DFT results

crystal; symmetry; system; theory; remark; result
tetragonal HgCsBr2Cl; P4/mmm; -; r²SCAN+rVV10; -; enthalpy of formation -1.3 eV per atom
monoclinic TiHf2KN4; Pm; -; r²SCAN; the magnetic order is undecided; "maximum local magnetic moment 0.29 Bohr magnetons; spontaneous magnetization 0.00 T; Fermi-level spin polarization magnitude 0.00 %; min(E_non-FM) − E_FM -4 meV per magnetic atom"
cubic Bi12O20As; I23; -; r²SCAN+rVV10; -; "ρ 9.12 g cm⁻³; ΔE vs. competing phases 14 meV/atom; cohesive energy per atom 4.11 eV per atom; density of states at the Fermi level 0.16 per eV per atom"
tetragonal Al2CuAgTe4; I-4; -; r²SCAN+rVV10; -; "ρ 5.34 g cm⁻³; ΔE vs. competing phases 6 meV/atom; cohesive energy per atom 3.48 eV per atom"
orthorhombic AlYCaGeO6; Ibca; -; r²SCAN; -; enthalpy of formation -3.1 eV per atom
CsTaMoSe2S2; Pmm2; no spin; r²SCAN+rVV10; -; enthalpy of formation -1.2 eV per atom
hexagonal AgYO2 (20-21) surface; P63/mmc; -; r²SCAN; may be polar; specific surface energy 1.0 J m-2
Ti2Co2Au2Al; I4/mmm; -; r²SCAN; -; "maximum local magnetic moment 1.15 Bohr magnetons; spontaneous magnetization 0.00 T; Fermi-level spin polarization magnitude 0.00 %; min(E_non-FM) − E_FM -7 meV per magnetic atom"
cubic V2Nb6O7; Fm-3m; -; r²SCAN; -; enthalpy of formation -1.7 eV per atom
monoclinic PbAs2O6; P21/m; -; r²SCAN; -; enthalpy of formation -1.3 eV per atom
ErScNi; Pnma; (201) surface, no spin; r²SCAN; -; work function Φ 2.9 eV
monoclinic ZrMg2Ba12As8Te4 (100) surface; P2; -; the study of adsorption in HSE06+D4 (starting from r²SCAN+rVV10's structures); -; energy change on sulfur adsorption using the HSE06 hybrid functional with Grimme's D4 dispersion -1.45 eV
cubic Hf4C3N (100) surface; Pm-3m; -; r²SCAN; on the HfC side of (100), N next to Hf, H to C; DFT-r2SCAN energy of side-by-side NH3 dissociation products -0.62 eV
tetragonal Zn2La4O; I4/mmm; -; r²SCAN+rVV10; -; enthalpy of formation -1.0 eV per atom
SmBO3; Pnma; -; r²SCAN; -; compression modulus 129 GPa
tetragonal AlPd5Te2; I4/mmm; -; r²SCAN; -; mean atomic volume 20 Å³/atom
CaLaMgTaO6; Pc; -; r²SCAN; -; "ρ 6.47 g cm⁻³; cohesive energy per atom 6.67 eV per atom"
monoclinic La2BN3; P21/c; -; r²SCAN; -; compression modulus 105 GPa
tetragonal SnTiRh2; P4/mmm; -; r²SCAN; -; compression modulus 196 GPa
tetragonal Be3Ge2SiAs6; I-42d; hydrogen at an interstitial site; r²SCAN+rVV10, against HSE06's band edges; -; "deepest defect level measured from the nearest band edge 0.68 eV; donor depth below E_c 0.68 eV; acceptor level above the VBM 0.68 eV; H⁺ interstitial formation energy at the valence band edge 1.45 eV"
tetragonal CuIr3Sc4Ba; P4/nmm; -; r²SCAN; -; mean atomic volume 21 Å³/atom
W15Ga; Pm-3m; -; r²SCAN; -; net magnetic moment μ 0.0 μ_B/atom
rhombohedral Si5O25P6; R-3; -; r²SCAN+rVV10; -; net magnetic moment μ 0.0 μ_B/atom
orthorhombic VGaNa4N4; I222; -; r²SCAN; -; net magnetic moment μ 0.0 μ_B/atom